Calculated properties

Within DFT (r2SCAN), phosphorus trapped by the hafnium vacancy in HfN [Fm-3m] (P neighboring 1 N, incl. Hf vacancy formation, μ_P from P2(g), μ_Hf from pure Hf) (remark: not checked against measurements) is found to have an E_sol (no ZPE) of 4.13 eV and a dissolution energy including zero-point vibrational energy of 4.17 eV.
Within DFT (r2SCAN), an O atom (bonded to 2 In and 2 Zn; 3.33 Å from the defect) at an O vacancy holding one H (charge -1; as H on metal; the missing O was bonded to 5 Zn; nearest metals Zn at 1.8 Å, Zn at 1.9 Å, Zn at 2.1 Å, Zn at 2.2 Å and Zn at 2.3 Å) in amorphous In-Zn-O with In:Zn = 1:2 (remark: not checked against measurements; a learned potential made the glass; it may ionize in a larger cell; metals trap two of the electrons, and in HSE06 such forms are almost never as stable as charge +1; without the cell's charged background, about 0.2 eV higher per unit of positive charge; with the core hole its sign may differ) is found to have an initial-state O 1s binding energy relative to the average for oxygen in the defect-free film of 0.26 eV and an O 1s binding energy shift in the initial-state approximation, relative to the same atom without the defect of 0.02 eV.
Within DFT-LDA, polar Pca2₁ Hf0.5Zr0.5O2 containing Ba on 6.25% of cation sites together with compensating O-site vacancies on 3.12% of O sites ((111) film, in-plane biaxial strain 0%, a single quasi-random Hf15Zr15Ba2O62 configuration) (remark: not checked against measurements) is found to have a ⟨ε^S⟩, static relative permittivity of 23.3, an ε_zz^S (static, z along the film normal) of 23.8, an average ion-clamped dielectric constant ε_∞ of 5.27, a static relative permittivity ε_r along the long axis a at constant strain of 21.0, a static dielectric constant along b at fixed strain of 23.6 and an ε_33^S (static, polar axis c) of 25.3.
A complex of a carbon-on-nitrogen substitution and a titanium-on-aluminum substitution in AlN (charge -1, spin 1/2, about Cs symmetry, nucleus: Al with 4 N at 1.85 to 1.91 Å, 3.14 Å from the atom with the most spin, mean of 2 alike) was studied in r2SCAN on HSE06 geometries, where its e²qQ/h of ²⁷Al equals -3.65 MHz and its ∫(ρ↑ − ρ↓) dV over the atom's Voronoi cell equals 0.012 electrons.
Within spin-polarized r2SCAN+rVV10 on geometries relaxed without spin, an MFM capacitor at V = 0 (film: Pca21 Hf0.5Zr0.5O2 (001), both electrodes: TaN (111) with Ta termination) (N = 8 cation planes, ordered alloy, strained rock-salt TaN fitted to the film, atomically sharp single-domain model, polarization referenced to cubic fluorite, 1/2 O removed for every outermost cation at the top interface, polarization directed away from the top interface) (remark: not checked against measurements; an electrode reconstructed; an electrode reconstructed in the reference capacitor; includes any change in the interface's reconstruction) is found to have an O extraction energy from the stoichiometric interface (μ_O from O2 at 0 K, no correction applied) of 5.28 eV per O removed.
the aqueous oxidation of the Si-Si bond of SiH2-SiH2 in the ring SiH2(SiH2)5 (a cluster model of amorphous silicon) by H2O2 (with 3 more explicit water molecules and 1 mol dm⁻³ etchant, oxidation in more than one step, not the most favourable route found) was studied in ωB97M-V/SMD//B3LYP-D4 (remark: this method missed its lab check), where its ΔG‡(25 °C, largest rise from reactants or any earlier minimum) equals 131.0 kJ mol⁻¹.
an O dangling bond (backed by three Hf) with Cl in place of the O near the interface of amorphous HfO2 on monolayer MoS2 (in the amorphous HfO2, 1.5 Å away from interface 2) was studied in HSE06+D3(BJ) (remark: one site in one model; shallow levels aren't counted), where its stable net charge for a Fermi energy anywhere between the band edges of the MoS2 monolayer equals 0.00 e.
near-interfacial V_O defect with one N atom added, a-Al2O3 on a-InGaZnO4 (in the amorphous Al2O3, 2.0 Å away from interface 2) was studied in hybrid DFT (HSE06) (remark: one site in one model; a lower structure may be missing; the passivant doesn't stay bonded at the defect; includes a wider rearrangement of the stack; an unsure charge correction; its depth differs with its charge; not checked against measurements), where its binding energy of N relative to a free N atom (positive if bound), Fermi level at midgap of amorphous InGaZnO4 equals 1.86 eV.
gallium substituted into the Σ9 (221)[1-10] symmetric tilt grain boundary of fcc aluminum (GB doped with 1 Ga per 0.48 nm², tension along z (GB normal) at 0 K, ε_xx = ε_yy = 0, 80-site bicrystal, min. width 5.6 Å, inter-GB distance 14 Å, ε_zz referred to the undoped bicrystal length, σ_zz > 0 for tension) was studied in DFT (r2SCAN) (remark: not fully relaxed; a rearranged structure's, as it has already given way in part), where its stress along the loading direction at 20.25% strain equals 7.2 GPa and its stress along the loading direction at 21% strain equals 6.1 GPa.
Within PBE0-D3(BJ)/SMD//B3LYP-D4, the aqueous cleavage of the V-O bond of VO(OH)2-OVO(OH)2 (a cluster model of V2O5) by acid hydrolysis with H3O⁺ (3 further explicit waters, etchant at 1 mol/L, hydrolysis) (remark: this method missed its lab check; the metal has fewer neighbors than in many solids, so may react far more easily than its film; the metal may hold too few waters; ωB97M-V's barriers on metals are below measured ones; forms with a further bridge, which can be much lower, were left out) is found to have a common logarithm of the transition-state theory (TST) rate per bond per second in 1 molar etchant at 25 °C of -0.7.
An N atom (bonded to 5 Ti at 2.05 to 2.10 Å; 2.2 Å from the defect's centre; 4.2 Å into the electrode from the electrode's outer plane) at a Ti vacancy (4.2 Å into the electrode from the electrode's outer plane) in a stack of (010)-oriented monoclinic HfO2 between two (001)-oriented TiN electrodes with O added at an areal density of 3.7 nm⁻² was studied in PBEsol ΔSCF on r2SCAN geometries (remark: atoms' shifts narrowly missed their lab check; one small model of the interface), where its N 1s CLS vs. the same atom with the defect absent equals -0.57 eV, its initial-state contribution to the N 1s core-level shift relative to the same atom without the defect equals -0.52 eV and its core-hole screening contribution to the N 1s shift with respect to the same atom in the absence of the defect equals -0.05 eV.
1L Al2Se2Te (α-In2Se3 prototype, bottom→top Se-Al-Te-Al-Se) (uniform polarization reversal at fixed lattice) was studied in HSE06 on r2SCAN+rVV10 geometries (remark: not checked against measurements; not at this method's own saddle), where its barrier to ferroelectric switching equals 58.91 meV per 5-atom cell.
Within DFT (PBEsol), Bi solute atom in the [001]-tilt Σ5 (310) symmetric grain boundary of bcc Mo (area per solute atom of 0.78 nm²) (remark: only its sign in r2SCAN was checked against measurements) is found to have a Rice-Wang change in cleavage work per impurity atom (negative when embrittling), impurity at its minimum-energy site on either cleaved surface of -3.25 eV.
Within DFT (PBEsol), the band of the N-H stretch of hydrogen-bonded NH bonded to two Si (one mode per cell) at the reacting site after the step O-H* + HfCl4 → O-HfCl3* + HCl on (0001) surface of β-Si3N4 bearing 6.0 OH and 6.0 NH per square nanometer (1.5 nm² surface cell) (remark: the product may have lower forms) is found to have a mean length of the bonds involved in the stretch of 1.028 angstrom.
Nb on W's site in WN [Pm-3m] was studied in optB86b-vdW on r2SCAN geometries (remark: not checked against measurements), where its defect formation energy of dissolved Nb, chemical potentials fixed by bulk Nb and bulk W equals -0.82 eV.
the reaction CH3OH* → CH3* + OH* on Ir(211) precovered with 1.6 (Cp) per nm² (1.82 nm² cell) was studied in RPBE//rev-vdW-DF2, where its forward activation barrier from the adsorbed reactant equals 1.57 eV, its reverse activation barrier from the separately adsorbed products equals 2.63 eV and its TS energy vs. gas-phase reactant equals 1.50 eV.
Within r2SCAN-D4/SMD//B3LYP-D4, HF2⁻-mediated Si–N bond breaking in the Si(OH)3-NH2 cluster model of silicon nitride in water (extra explicit waters: 2, etchant: 1 M, mechanism: associative) (remark: this method missed its lab check; ωB97M-V's Si-N barriers are far below those from measured etch rates) is found to have a ΔG‡(25 °C, largest rise from reactants or any earlier minimum) of 30.5 kJ mol⁻¹ and a common logarithm of the transition-state theory (TST) rate per bond per second in 1 molar etchant at 25 °C of 7.5.
Within DFT (r2SCAN), C interstitial near the 4H-SiC(11-20)/nitrided SiO2 interface (2.3 Å into the 4H-SiC from interface 2, bonded to 1 C + 1 N + 1 Si at charge +2, bonded to 4 Si at charge -1, Fermi level at the VBM of 4H-SiC, against graphite) (remark: one site in one model; its depth differs with its charge; not checked against measurements) is found to have a defect formation energy in charge state +2 of 4.07 eV.
Within r2SCAN+rVV10 on rescaled rev-vdW-DF2 geometries, a single Mg-for-Sc substitution in the terminating Sc plane of ScSi(010) (unit-cell axes c < a < b) (remark: the same calculation in rev-vdW-DF2 missed its lab check on pure metals) is found to have an E_sub (Mg replacing Sc, solid Mg and Sc as references) of 1.26 eV.
The band of the O-H stretch of OH bonded to Si (one mode per cell) at the reacting site before the step O-MoOCl3* + H2O → O-MoOCl2(OH)* + HCl (earlier: MoOCl4 binds at O-H and loses Cl as HCl) on hydroxylated α-cristobalite SiO2(101) (single silanols, 4.9 OH/nm²) (1.6 nm² surface cell) was studied in rev-vdW-DF2, where its mean length of the bonds involved in the stretch equals 0.973 angstrom.
Within hybrid DFT (HSE06), H_i in a-Sn-Zn-O (Sn:Zn = 1:2) (number of atoms: 154, sample index: 1, Fermi level: CBM, reference: ½H2) (remark: a learned potential made the glass; not checked against measurements) is found to have a formation energy of the most favorable site in the +1 charge state of -1.20 eV and a minimum formation energy across sites in the -1 charge state, excluding non-hydride configurations at -1 of 0.38 eV.
Within r2SCAN+rVV10, polar orthorhombic (Pca21) ZrO2 with Ga on 6.25% of the cation sites and compensating vacancies on 1.56% of the O sites (clamped to the polar phase's (001) plane at -2% biaxial strain, in its own lowest orientation, one quasi-random Zr30Ga2O63 cell) (remark: not checked against measurements) is found to have a min(a_pc, b_pc, c_pc) of 4.950 angstrom, an intermediate pseudo-cubic cell parameter of 5.156 angstrom and a length of the longest pseudocubic cell edge of 5.280 angstrom.
diffusion of the pair of substitutional Ti and a vacancy on Cu sites in bulk θ-CuAl2 was studied in DFT (r2SCAN) (remark: not checked against measurements; the defect's lowest form includes an antisite, and might come apart; a path might leave an antisite behind), where its migration activation energy equals 1.20 eV.
Within DFT (r2SCAN), an O atom (neighbours Zn at 2.04 Å (which has 5 O), In at 2.11 Å (6 O), In at 2.18 Å (3 O), In at 2.23 Å (6 O); 3.4 Å from the defect) at an O vacancy (charge 0; the missing O was bonded to 2 In and 2 Zn; nearest metals In at 1.4 Å, Zn at 1.7 Å, In at 2.6 Å, Zn at 2.7 Å and Zn at 3.0 Å) in amorphous In-Zn oxide (In:Zn = 1:1) (remark: not checked against measurements; a learned potential made the glass; it may ionize in a larger cell; with the core hole its sign may differ) is found to have an initial-state O 1s binding energy relative to the average for oxygen in the defect-free film of 0.07 eV and an O 1s binding energy shift in the initial-state approximation, relative to the same atom without the defect of -0.19 eV.
An O atom (bonded to H and C; donating an H bond to F) of intact adsorbed HCOOH on fluorinated (101) surface of anatase TiO2 carrying 5.2 terminal (singly bonded) and 5.2 bridging F per nm² (at a coverage of 0.86/nm²) was studied in r2SCAN ΔSCF on r2SCAN+rVV10 geometries (remark: its lab check passed, but had no case like this), where its O 1s binding energy (referenced to the vacuum level of the adsorbate-free surface, calibrated to one measured line) equals 540.91 eV, its O 1s BE shift from the substrate signal equals 3.57 eV, its O 1s BE shift from the substrate line (initial-state part only) equals 1.14 eV and its final-state component of the O 1s CLS (referenced to the substrate line) equals 2.43 eV.
heavily doped InGaZnO4 (R3m) in which 1.4×10²¹ phosphorus atoms per cm³ replace 11.1% of the zinc atoms (crystal with separate Ga and Zn layers, neutral dopants in a periodic supercell, undoped r2SCAN lattice parameters, C_s site symmetry, without SOC) was studied in TASK on r2SCAN geometries (remark: not checked against measurements; the host is distorted throughout the cell; another form is close in energy, and other methods may prefer it; the valence band edge is ill-defined), where its theoretical average second-lowest impurity-band energy in the gap above the valence-band edge equals 1.36 eV, its theoretical E − E_V at the bottom of the second-lowest in-gap impurity band equals 1.20 eV, its theoretical top of the next-to-lowest impurity band within the gap, referenced to the VBM equals 1.41 eV, its occupation of the second in-gap impurity band counted up from the lowest equals 100 %, its P projection of the second impurity band up from the bottom of the gap equals 32 % and its P-neighbor weight of the next-to-lowest impurity band in the gap equals 50 %.
cation–anion co-doped tetragonal ZrO2 (P42/nmc) with La on 6.25% of cation sites and Cl on 3.12% of anion sites (σ = 0, single SQS configuration, Zr30La2O62Cl2) was studied in DFT (r2SCAN) (remark: not checked against measurements; the tetragonal cell is distorted, and is tetragonal only on average), where its average ion-clamped dielectric constant ε_∞ equals 5.01.
Within PBEsol on rescaled r2SCAN geometries, the defect pair of interstitial oxygen and off-center chlorine substituting for ruthenium in Ru [P6_3/mmc] (supercell: 96 sites, separation: 3.02 Å, shared host neighbors: none, Ru neighbors: 3 for Cl, 4 for O) (remark: not checked against measurements; may include binding to the vacancy beside Cl; the interaction reaches far, so further shells and periodic images may matter) is found to have a binding energy E_b (positive values indicate an attractive interaction) of 0.252 eV.
Within ωB97M-V//ωB97X-D3(BJ), the gas-phase fragmentation [Mn(CF3)(CO)5]⁺ → [Mn(CO)5]⁺ + CF3 (remark: not checked against measurements; far from the other functionals; the double hybrid and the other functionals disagree) is found to have a 0 K dissociation energy of 1.27 eV.
Cadmium in an interstitial position in MoP [P-6m2] was studied in DFT (r2SCAN) (remark: not checked against measurements; it pushes an atom of P off its site), where its dissolution energy of Cd, referenced to bulk Cd equals 8.10 eV.
N on O's site next to a vacancy of Y in cubic Y2O3 [Ia-3] (charge -1, spin 1/2, on the Y site with 6 O at a mean 2.28 Å, about C1 symmetry, nucleus: N with 1 O at 1.38 Å and 2 Y at 2.41 to 2.55 Å, part of the defect and with the most spin) was studied in PBEsol on HSE06 geometries (remark: this charge is never the stable one), where its a_iso(¹⁴N) equals 17.7 MHz, its nitrogen-14 anisotropic hyperfine parameter (A∥ − a)/2 equals 31.4 MHz, its quadrupolar coupling constant C_Q for nitrogen-14 equals -6.48 MHz and its ∫(ρ↑ − ρ↓) dV over the atom's Voronoi cell equals 0.667 electrons.
Within HSE06 on r2SCAN geometries, an O atom (bonded to 3 Ga at 1.79 to 1.99 Å) in amorphous Ga-Zn-O with Ga:Zn = 5:1 (defect-free quenched configuration #7) (remark: such values missed their lab check; a learned potential made the glass) is found to have a ¹⁷O NMR quadrupolar coupling parameter C_Q of 5.16 MHz.